DFT results

- LaCuO2(01-12) with a TaN(10-11) [P-6m2] overlayer: r2SCAN+rVV10 with HSE06 band edges (remark: this method failed a lab check: a barrier's change between two metals on one substrate) electron Schottky barrier 0.693 eV, hole Schottky barrier 3.12 eV
- AlP(110)/NdSe2(100) heterointerface: r2SCAN+rVV10 with HSE06 band edges (remark: 4f levels left out) VBM of the film relative to the substrate -1.26 eV, CBM of the film relative to the substrate 0.557 eV
- BaHfN2(001)/MgO(100): r2SCAN+rVV10 work of separation 0.702 J/m², minimum interfacial distance 2.33 angstrom, interface dipole -1.84 eV
- P6/mmm SrPd5(11-21) on I4/mmm La2O2Te(101): r2SCAN+rVV10 minimum interfacial distance 2.42 angstrom, interface dipole 2.26 eV
- Rh2Ge on InAlP2(110): r2SCAN with HSE06 band edges (remark: this method failed a lab check: a barrier's change between two contacts on one III–V crystal; this method failed a lab check: a barrier's change between two nitrides or other such compounds on Si or Ge) electron Schottky barrier 1.19 eV, hole Schottky barrier 1.04 eV
- RbLuS2(0001)/CaS(100): r2SCAN+rVV10 work of separation 0.163 J/m², minimum interfacial distance 3.55 angstrom, interface dipole -0.648 eV
- P4/mmm NbRu(101) on Pnma BaSi2O5(100): r2SCAN+rVV10 with HSE06 band edges (remark: this method failed a lab check: a barrier's change between two metals on one substrate) electron Schottky barrier 1.06 eV, hole Schottky barrier 5.62 eV
- RbHoO2(10-14)/CuGaS2(110) heterointerface: r2SCAN+rVV10 with HSE06 band edges (remark: 4f levels left out) VBM of the film relative to the substrate -0.888 eV, CBM of the film relative to the substrate 1.99 eV
- junction between In0.1875Al0.125Ga0.6875N and AlGaN (Al fraction 0.5), pseudomorphic on GaN(0001): HSE06+SOC CBM of the second layer relative to the first layer 0.925 eV, calculated band gap Eg of the first layer 2.76 eV, calculated band gap Eg of the second layer 4.12 eV
- ML GaSe/PtTe: r2SCAN+rVV10 with HSE06 band edges (remark: this method failed a lab check: a barrier's change between two contacts, against spectra) electron Schottky barrier 1.32 eV, hole Schottky barrier 1.67 eV
- R-3m Sb2Te3(0001) on Fm-3m CaF2(111): r2SCAN+rVV10 work of separation 0.210 J/m², minimum interfacial distance 3.26 angstrom, interface dipole 0.0868 eV
- BaMg2As2(10-11)/Te2SO7(010): r2SCAN+rVV10 work of separation 0.220 J/m², minimum interfacial distance 2.09 angstrom, interface dipole -0.807 eV
- HfSiO4(100) with a HfH2(101) overlayer: r2SCAN+rVV10 with HSE06 band edges (remark: this method failed a lab check: a barrier's change between two metals on one substrate) electron Schottky barrier 2.03 eV, hole Schottky barrier 5.26 eV
- Sn(110)/YNi2(110): r2SCAN+rVV10 work of separation 2.87 J/m², minimum interfacial distance 2.46 angstrom, work function of the film minus that of the substrate 0.510 eV
- MgSiAs2(001)/SrGa4O7(100): r2SCAN+rVV10 work of separation 1.82 J/m², minimum interfacial distance 1.97 angstrom, interface dipole -1.04 eV
- HfO2(001) (tetragonal zirconia structure)–Au(111) interface: r2SCAN+rVV10 interfacial separation 2.63 angstrom
- SiO2(0001) (quartz structure)–Rh(111) interface: r2SCAN+rVV10 with HSE06 band edges electron Schottky barrier 2.84 eV
- CaO(100) with a Ni3Si(100) overlayer: r2SCAN+rVV10 with HSE06 band edges (remark: this method failed a lab check: a barrier's change between two metals on one substrate) electron Schottky barrier 1.92 eV, hole Schottky barrier 3.39 eV
- TiAl3(001)/PbS(100): r2SCAN+rVV10 (remark: this method failed a lab check: work of separation) work of separation 1.84 J/m²
- LaSeF(10-12) with a Cu(111) overlayer, coincidence cell 2: r2SCAN+rVV10 with HSE06 band edges (remark: this method failed a lab check: a barrier's change between two metals on one substrate) electron Schottky barrier 0.606 eV, hole Schottky barrier 1.84 eV
- MgO(100)/CsBr(100) heterointerface: r2SCAN+rVV10 with HSE06 band edges VBM of the film relative to the substrate 1.75 eV, CBM of the film relative to the substrate 2.88 eV
- TlSbTe2(0001)/MgSe(100) heterointerface: r2SCAN+rVV10 with HSE06 band edges VBM of the film relative to the substrate 1.35 eV, CBM of the film relative to the substrate -1.07 eV
- K2PtS2(011)/TlSe(110): r2SCAN+rVV10 work of separation 0.396 J/m², minimum interfacial distance 3.10 angstrom, interface dipole -0.987 eV
- La2O2Se(01-11) with a PtSn(10-10) overlayer: r2SCAN+rVV10 with HSE06 band edges (remark: this method failed a lab check: a barrier's change between two metals on one substrate) electron Schottky barrier 1.68 eV, hole Schottky barrier 1.58 eV
- KLuS2(10-14)/MoSe2(0001) heterointerface, coincidence cell 2: r2SCAN+rVV10 with HSE06 band edges VBM of the film relative to the substrate -0.210 eV, CBM of the film relative to the substrate 1.67 eV
- MgTe(11-20)/TiO2(112) [I41/amd]: r2SCAN+rVV10 work of separation 0.748 J/m², minimum interfacial distance 1.96 angstrom, interface dipole 0.268 eV
- TlCl(110)/La2SiO5(010) heterointerface, coincidence cell 2: r2SCAN+rVV10 with HSE06 band edges VBM of the film relative to the substrate 1.19 eV, CBM of the film relative to the substrate -2.79 eV
- Hf2S(10-12)/AgInO2(01-12): r2SCAN+rVV10 (remark: this method failed a lab check: work of separation) work of separation 4.29 J/m²
- ZnAl2Se4(001)/Ge(100) heterointerface, coincidence cell 2: r2SCAN+rVV10 with HSE06 band edges VBM of the film relative to the substrate -1.40 eV, CBM of the film relative to the substrate 1.15 eV
- P63/mmc ZrNi3(10-10) on R-3m SrCN2(01-12): r2SCAN+rVV10 (remark: this method failed a lab check: work of separation) work of separation 1.28 J/m²
- ScAs(100)/CdAs2(100): r2SCAN+rVV10 (remark: this method failed a lab check: work of separation) work of separation 0.693 J/m²
- CrB-type GaSc: r2SCAN meta-GGA work of adhesion at the interface with Mg(0001) calculated with the r2SCAN functional 1.12 J/m²